First-principles data

DD-PBE0 on HSE06 geometries predicts that Al_Si–Sn_Si in quartz (SiO2) in P3221 (charge 0, spin 1/2, about C1 symmetry, nucleus: Sn with 4 O at 1.89 to 1.98 Å, part of the defect, 1.98 Å from the atom with the most spin) (remark: HSE06, which gave the structure, may spread the hole too far) has a N↑ − N↓ in the atom's Voronoi cell of -0.007 electrons.

HSE06 predicts that a vacancy of Si next to interstitial Li in diamond cubic Si in Fd-3m (charge +1, spin 1, about C3v symmetry, nucleus: Si with 4 Si at 2.36 Å, 5.82 Å from the atom with the most spin, mean of 3 alike) has a N↑ − N↓ in the atom's Voronoi cell of 0.015 electrons, a s-orbital spin population in the atom's PAW sphere of 0.001 electrons and a net p-electron spin within the atom's projector augmented-wave sphere of 0.005 electrons.

HSE06 gives Cl on O's site next to Y on Al's site in alpha-Al2O3 in R-3c (charge 0, spin 1/2, about C1 symmetry, nucleus: Y with 8 O at 2.09 to 3.07 Å and 1 Cl at 2.44 Å, part of the defect and with the most spin) (remark: this charge is never the stable one) a N↑ − N↓ in the atom's Voronoi cell of 0.492 electrons, a s-orbital spin population in the atom's PAW sphere of 0.010 electrons, a net p-electron spin within the atom's projector augmented-wave sphere of 0.024 electrons, a d contribution to the site's PAW-sphere spin magnetisation of 0.539 electrons and an atomic f spin population ρf (PAW sphere) of 0.005 electrons.

DD-PBE0 on HSE06 geometries gives N on As's site next to Se on As's site in zinc-blende GaAs in F-43m (charge 0, spin 1/2, about Cs symmetry, nucleus: Ga with 1 N at 2.04 Å, 2 As at 2.50 Å and 1 Se at 2.70 Å, with the most spin) (remark: this charge is never the stable one; the cell is far too small for this state) a N↑ − N↓ in the atom's Voronoi cell of 0.080 electrons.

DD-PBE0 on HSE06 geometries gives Pt on Si's site in 4H-SiC in P63mc (4H polytype, charge -1, spin 3/2, on the hexagonal site of Si, about C3v symmetry, nucleus: Pt with 4 C at 2.07 to 2.09 Å, part of the defect and with the most spin) a N↑ − N↓ in the atom's Voronoi cell of 1.019 electrons.

PBEsol on HSE06 geometries predicts that interstitial Ir in monoclinic HfO2 in P21/c (charge +2, spin 1/2, about Ci symmetry, nucleus: Hf with 7 O at 2.02 to 2.29 Å, 4.73 Å from the atom with the most spin, mean of 2 alike) has a N↑ − N↓ in the atom's Voronoi cell of 0.009 electrons.

DD-PBE0 on HSE06 geometries gives Ag on Ti's site in tetragonal SrTiO3 in I4/mcm (charge -1, spin 1, about C1 symmetry, nucleus: Ti with 6 O at 1.88 to 2.04 Å, 3.94 Å from the atom with the most spin) (remark: some of the distortion may be the host's own) a N↑ − N↓ in the atom's Voronoi cell of 0.020 electrons.

r2SCAN on HSE06 geometries predicts that W on Hf's site next to interstitial H in HfZrO4 in Pc (polar orthorhombic phase, Hf and Zr in alternate (001) planes, charge 0, spin 1/2, about C1 symmetry, nucleus: W with 1 H at 1.65 Å and 7 O at 2.05 to 2.22 Å, part of the defect and with the most spin) has a N↑ − N↓ in the atom's Voronoi cell of 0.771 electrons.

PBEsol on HSE06 geometries predicts that Al_La–N_O in hexagonal La2O3 (charge 0, spin 1/2, on the O site with 6 La at a mean 2.73 Å, about Cs symmetry, nucleus: La with 6 O at 2.36 to 2.85 Å and 1 N at 2.75 Å, 2.75 Å from the atom with the most spin, mean of 2 alike) (remark: this charge is never the stable one) has a N↑ − N↓ in the atom's Voronoi cell of -0.003 electrons.

DD-PBE0 on HSE06 geometries gives a Se_O center in monoclinic Ga2O3 (charge +3, spin 1/2, on the O site with 3 Ga at a mean 1.91 Å, about C1 symmetry, nucleus: Se with 1 O at 1.78 Å and 3 Ga at 2.51 to 2.89 Å, part of the defect and with the most spin) (remark: this charge is never the stable one) a N↑ − N↓ in the atom's Voronoi cell of 0.588 electrons.

HSE06 gives P_In–P_In in InP (charge -1, spin 1/2, about C1 symmetry, nucleus: In with 4 P at 2.56 to 2.57 Å, 4.45 Å from the atom with the most spin) (remark: this charge is never the stable one) a N↑ − N↓ in the atom's Voronoi cell of 0.032 electrons, a s-orbital spin population in the atom's PAW sphere of 0.004 electrons, a net p-electron spin within the atom's projector augmented-wave sphere of 0.011 electrons and a d contribution to the site's PAW-sphere spin magnetisation of 0.005 electrons.

DD-PBE0 on HSE06 geometries predicts that Si_Zr–Ti_Zr in monoclinic ZrO2 in P21/c (charge -1, spin 1/2, about C1 symmetry, nucleus: Zr with 7 O at 2.07 to 2.25 Å, 3.37 Å from the atom with the most spin) has a N↑ − N↓ in the atom's Voronoi cell of 0.002 electrons.

r2SCAN on HSE06 geometries gives a Fe_C center in diamond (C) (charge -1, spin 1/2, about C3v symmetry, nucleus: C with 4 C at 1.54 to 1.55 Å, 3.04 Å from the atom with the most spin, mean of 3 alike) a N↑ − N↓ in the atom's Voronoi cell of 0.002 electrons.

PBEsol on HSE06 geometries predicts that Mg_Al–S_N in AlN (charge +1, spin 1/2, about Cs symmetry, nucleus: Al with 4 N at 1.87 to 1.90 Å, 1.9 Å from the atom with the most spin, mean of 2 alike) has a N↑ − N↓ in the atom's Voronoi cell of -0.001 electrons.

DD-PBE0 on HSE06 geometries gives Sn_Ga–V_Ga in GaN (charge +1, spin 3/2, about Cs symmetry, nucleus: Sn with 4 N at 1.99 to 2.08 Å, part of the defect, 4.67 Å from the atom with the most spin) (remark: the ground state is unsure) a N↑ − N↓ in the atom's Voronoi cell of -0.002 electrons.

DD-PBE0 on HSE06 geometries gives Ti_Hf–V_Hf in zircon-type HfSiO4 (charge -1, spin 1/2, about C1 symmetry, nucleus: Si with 4 O at 1.63 Å, 3.41 Å from the atom with the most spin) (remark: this charge is never the stable one) a N↑ − N↓ in the atom's Voronoi cell of -0.001 electrons.

r2SCAN on HSE06 geometries gives a Tc_Ti center in rutile (TiO2) (charge 0, spin 3/2, about D2h symmetry, nucleus: Tc with 6 O at 1.99 to 2.00 Å, part of the defect and with the most spin) a N↑ − N↓ in the atom's Voronoi cell of 2.232 electrons.

PBEsol on HSE06 geometries predicts that Al_Ge–S_Ge in Ge (at the measured lattice, charge 0, spin 1/2, about C3v symmetry, nucleus: Ge with 4 Ge at 2.45 to 2.46 Å, 2.45 Å from the atom with the most spin, mean of 6 alike) (remark: the cell is far too small for this state; sensitive to the k-mesh) has a N↑ − N↓ in the atom's Voronoi cell of 0.013 electrons.

DD-PBE0 on HSE06 geometries gives Te_P–V_P in GaP (charge +1, spin 1/2, about C1 symmetry, nucleus: Ga with 2 P at 2.41 to 2.43 Å, 1 Ga at 2.70 Å and 1 Te at 2.89 Å, 3.46 Å from the atom with the most spin) (remark: this charge is never the stable one) a N↑ − N↓ in the atom's Voronoi cell of 0.066 electrons.

PBEsol on HSE06 geometries gives an Ir_Si center in β-Si3N4 (charge 0, spin 1/2, about Cs symmetry, nucleus: Ir with 5 N at 1.86 to 2.49 Å, part of the defect and with the most spin) a N↑ − N↓ in the atom's Voronoi cell of 0.506 electrons.

DD-PBE0 on HSE06 geometries gives a W_i center in zinc-blende Si0.5Ge0.5 (an ordered alloy, charge +1, spin 1/2, about C3v symmetry, nucleus: Si with 4 Ge at 2.40 to 2.51 Å and 1 W at 2.44 Å, 2.44 Å from the atom with the most spin, mean of 3 alike) (remark: sensitive to the k-mesh) a N↑ − N↓ in the atom's Voronoi cell of 0.021 electrons.

PBEsol on HSE06 geometries gives Tc on Mg's site in MgO in Fm-3m (charge +2, spin 3/2, about Oh symmetry, nucleus: Tc with 6 O at 2.02 Å, part of the defect and with the most spin) a N↑ − N↓ in the atom's Voronoi cell of 2.196 electrons.